compound & space group & system & functional & remark & result \\
\hline
clean AlN(10-10) surface & - & ordered monolayer of the carboxylic acid C5H10O2 (R-COOH → RCOO* + H*, R = butyl, H* on a surface anion), 4.32 molecules per nm², 2 per cell & rev-vdW-DF2 & this kind of calculation missed its lab check; such changes were mostly too negative & change in work function on coating (the step in the vacuum level, with no band bending) -0.82 eV \\
Mo & Im-3m, #229 & B-O interstitial pair, 108-site supercell, 2.84 Å apart, sharing 2 host neighbours, B beside 6 Mo, O beside 4 Mo & DFT-r2SCAN & - & change in the relaxation volume on pairing 0.0 Å³; largest displacement of a host atom 0.42 Å; Bader charge of B -0.99 e; shortest B-Mo distance 2.00 Å; Bader charge of O -1.25 e; shortest O-Mo distance 1.95 Å \\
polar o-ZrO$_{2}$ co-doped on the cation sublattice with Mg (6.25%) and Nb (12.5%) & - & stress-free, one quasi-random Zr26Nb4Mg2O64 cell & DFT-r2SCAN & - & mean static permittivity (at fixed strain) 28.3; static permittivity along the long axis a (at fixed strain) 23.1; static permittivity along b (at fixed strain) 30.5; static permittivity along the polar axis c (at fixed strain) 31.3 \\
Si$_{0.5}$Ge$_{0.5}$(100)(2×1) with one F per dimer atom & - & etch step H(g) → H (on its neighbour Si), with the surface's Ge-Si parted (the first reaction of H• near the Ge-Si back bond of (*Si)2(*SiF)GeF), near the site: one Si atom starts bonded to Si at 2.35, Ge at 2.39, Ge at 2.40, Ge at 2.40 Å, 1.22 nm² cell & HSE06-D3(BJ)//r2SCAN+rVV10 with a ωB97M-V cluster correction & not checked against measurements; one random arrangement of the alloy & reaction energy (from the separated reactants to the product) -1.17 eV \\
amorphous GaZnO_x (Ga/Zn = 1/2) & - & Zn atom (bonded to 4 O; 3.45 Å from the defect) at interstitial H (charge +1; as a hydroxyl; nearest metals Zn at 2.4 Å, Zn at 2.4 Å, Zn at 2.4 Å, Ga at 2.6 Å and Zn at 2.8 Å) & HSE06 on r2SCAN geometries & such values missed their lab check; a learned potential made the glass; includes a lasting rearrangement of the glass; the sign means little, as η is near 1 & quadrupole coupling C_Q of ⁶⁷Zn -11.3 MHz \\
zinc blende BN & - & Mg$_\text{B}$–Mg$_\text{B}$ complex, charge -1, spin 1/2, about C2v symmetry, nucleus: N with 2 B at 1.46 Å and 2 Mg at 1.86 Å, with the most spin & r2SCAN on HSE06 geometries & - & net spin on the atom (in its Voronoi cell) 0.469 electrons \\
otherwise H-covered Si(110) & - & reaction AsH2C(CH3)3(g) → AsHC(CH3)3* + H* (dissociative adsorption) at two top atoms that face each other across a trough (bare Si and bare Si), 1.25 nm² cell & r2SCAN+rVV10 & - & As-Si distance at the transition state (a bond that the reaction forms) 2.83 Å; H-Si distance at the transition state (a bond that the reaction forms) 3.17 Å; As-H distance at the transition state (a bond that the reaction breaks) 1.51 Å; lower bound on the transition state's imaginary frequency 45 cm-1 \\
alpha-Al$_{2}$O$_{3}$ & - & Re$_\text{Al}$, charge +2, spin 1, about C1 symmetry, nucleus: Al with 6 O at 1.81 to 2.05 Å, 2.9 Å from the atom with the most spin & r2SCAN on HSE06 geometries & the isotropic part lacks core polarization & isotropic ²⁷Al hyperfine coupling a 9.18 MHz; axial ²⁷Al hyperfine coupling b (A∥ = a + 2b) 0.94 MHz \\